Simulation summary

[DD-PBE0] low-density a-InGaZnO4 (5.24 g/cm³) with interstitial H, number of atoms: 168, sample index: 4 (remark: a learned potential made the glass; the activation energy is too high, to judge by measurements; the highest saddle's energy is only estimated): macroscopic migration barrier, highest saddle on the easiest long-range path minus deepest-site energy, q = +1 = 1.34 eV